Calculated properties

compound & symmetry & theory & result \\
\hline
Cd2Si2As3P & C2 & DFT (r2SCAN) & electrons per atom (filled shells, Cd 4d) 10; band centre from the valence band top (filled shells, Cd 4d) -8.48 eV; electrons per atom (filled shells, Si 3p) 2.4; electrons per atom (filled shells, As 4s) 1.6; band centre from the valence band top (filled shells, As 4s) -10.83 eV; electrons per atom (filled shells, As 4p) 4.0 \\
Ag$_2$GeF$_6$ (silver hexafluorogermanate) & P2$_1$/c & DFT (r2SCAN) & electron density of states mass 0.49 m_e; effective density of conduction states at 300 K 8.7e+18 per cm³; distance to the next conduction band 2.59 eV; hole mass 11 m_e; hole density of states mass 15 m_e; effective density of valence states at 300 K 1.4e+21 per cm³ \\
Ba$_2$CuGa$_3$Pd$_4$ & P$\bar{4}$m2 & DFT (r2SCAN) & formation energy -0.60 eV per atom \\
Au$_4$PdSn & C2/m & hybrid DFT (HSE06) & calculated band gap 0.00 eV \\
BPt$_5$ & P2$_1$/c & DFT (r2SCAN) & volume 14.2 Å³ per atom \\
F$_7$KMn$_2$Rb$_2$ & I4/mmm & r2SCAN+U shifted to the HSE06 gap & refractive index at long wavelengths 1.47; electronic permittivity 2.17; refractive index at 589 nm 1.48; birefringence at long wavelengths 0.001; birefringence at 589 nm 0.001; Abbe number 78 \\
YInSeS & P-6m2 & r2SCAN+rVV10 & field gradient Vzz (Y) 0.90 ×10²¹ V/m²; field gradient's asymmetry (Y) 0.00; field gradient Vzz (Se) 4.03 ×10²¹ V/m²; field gradient's asymmetry (Se) 0.00; field gradient Vzz (S) 0.87 ×10²¹ V/m²; field gradient's asymmetry (S) 0.00 \\
YScO2S & P4mm & DFT (r2SCAN) & distance to the next valence band 0.00 eV \\
GaNiSb & F$\bar{4}$3m & hybrid DFT (HSE06) & calculated band gap 0.00 eV \\
MgCu5Zn4 & P4/mmm & DFT (r2SCAN) & interband ε2 (3 eV) 11; interband ε2 (5 eV) 4.4 \\
C$_4$H$_{10}$N$_8$NiS$_2$ & C2/c & r2SCAN+rVV10 & electrons per atom (filled shells, H 1s) 0.5; band centre from the valence band top (filled shells, H 1s) -8.67 eV; electrons per atom (filled shells, S 3p) 4.5; band centre from the valence band top (filled shells, S 3p) -2.08 eV \\
GdMo$_2$O$_8$Tl & P$\bar{3}$m1 & DFT (r2SCAN) & other spins edge below the valence band top 0.07 eV; other spins edge above the conduction band bottom 0.12 eV \\
Pd$_{12}$Pt$_6$Sn & R$\bar{3}$ & DFT (r2SCAN) & states at the Fermi level 1.40 per eV per atom \\
InMg$_8$Rh$_2$ & C2/m & DFT (r2SCAN) & shear modulus 14.7 GPa; Young's modulus 39.5 GPa; Poisson ratio 0.34; density 3.76 g/cm³; hydrostatic bulk modulus 36.0 GPa; universal anisotropy index 8.1 \\
Ho$_5$O$_{12}$Re$_2$ & C2/m & DFT (r2SCAN) & sizes of spin moments without 4f moments (with spin-orbit coupling, Re) 0.23 μB; net spin moment without 4f moments (with spin-orbit coupling) 0.96 μB per formula unit \\
Ba$_2$In$_3$Zn & Cm & DFT (r2SCAN) & resistivity times mean free path along worst axis 35.7 ×10⁻¹⁶ Ω m² \\
cubic lanthanum chromite & - & r2SCAN+U & electrons per atom (filled shells, La 5d) 1.1; band centre from the valence band top (filled shells, La 5d) -3.90 eV; electrons per atom (filled shells, La 4f) 0.2; band centre from the valence band top (filled shells, La 4f) -2.79 eV; electrons per atom (filled shells, Cr 3d) 4.1; band centre from the valence band top (filled shells, Cr 3d) -2.56 eV \\
Ir$_4$La$_2$Sb$_3$Sn & P$\bar{4}$m2 & DFT (r2SCAN) & absorption of a small sphere in water (400 to 700 nm) 16 μm²/μm³; absorption of a small sphere in water (700 to 1350 nm) 6.8 μm²/μm³ \\
AlMg$_8$Zn$_2$ & Immm & DFT (r2SCAN) & plasma frequency 5.85 eV; rms Fermi velocity 9.20 ×10⁵ m/s; resistivity times mean free path 13.9 ×10⁻¹⁶ Ω m²; lowest plasma frequency 5.53 eV; highest plasma frequency 6.18 eV; resistivity times mean free path along best axis 12.6 ×10⁻¹⁶ Ω m² \\
Ag2MnInS4 & I-4 & hybrid DFT (HSE06) & calculated band gap 0.00 eV \\
Ni$_2$Sb$_2$Y & P4/nmm & DFT (r2SCAN) & interband ε2 (3 eV) 10; interband ε2 (5 eV) 8.0 \\
laurionite-type barium hydroxide iodide & - & r2SCAN+rVV10 & mean Bader basin volume (Ba) 26.9 Å³; mean Bader basin volume (O) 17.8 Å³; mean Bader basin volume (H) 3.4 Å³; mean Bader basin volume (I) 50.2 Å³ \\
CoCu$_3$Y$_4$ & Pmm2 & DFT (r2SCAN) & net magnetic moment 0.07 μB per atom \\
HfLaO$_6$Ta & P$\bar{3}$1c & DFT (r2SCAN) & formation energy -3.57 eV per atom \\
I$_6$ScY & C2 & r2SCAN+rVV10 & electron mass (at 14° from the normal to the bc plane) 1.5 m_e; electron mass (along b) 1.6 m_e; electron mass (at 14° from c) 2.5 m_e \\
AlLa$_6$Si$_2$ & Immm & DFT (r2SCAN) & electrons per atom (filled shells, Si 3p) 2.8; band centre from the Fermi level (filled shells, Si 3p) -2.14 eV \\
NaAg2SnF8 & P2/m & r2SCAN+rVV10 & volume 14.6 Å³ per atom \\
B$_5$Ca$_2$Fe$_3$ & C2 & DFT (r2SCAN) & resistivity times mean free path along worst axis 105 ×10⁻¹⁶ Ω m² \\
AgAl$_6$Ba & P4/mmm & DFT (r2SCAN) & unscreened plasma energy of free electrons 4.48 eV; least unscreened plasma energy over polarisations 3.10 eV; lowest plasmon 12.36 eV; sunlight absorbed by an opaque piece 40 %; daylight through a 10 nm film 16 %; width of hyperbolic range 0.00 eV \\
Ca$_2$GaGe$_3$ & Cm & DFT (r2SCAN) & electrons per atom (filled shells, Ga 4s) 1.3; band centre from the Fermi level (filled shells, Ga 4s) -6.48 eV; electrons per atom (filled shells, Ga 4p) 2.3; band centre from the Fermi level (filled shells, Ga 4p) -3.65 eV; electrons per atom (filled shells, Ge 4s) 1.5; band centre from the Fermi level (filled shells, Ge 4s) -8.53 eV \\
AgAl$_{12}$Sc$_4$ & Im$\bar{3}$m & DFT (r2SCAN) & colour CIELAB (L*) 83; colour CIELAB (a*) 0.00; colour CIELAB (b*) 7; colour CIELAB (C*) 7 \\
Fe$_2$Ir$_5$Ni$_3$ & C2/m & DFT (r2SCAN) & field gradient Vzz (Fe) 0.92 ×10²¹ V/m²; field gradient's asymmetry (Fe) 0.01 \\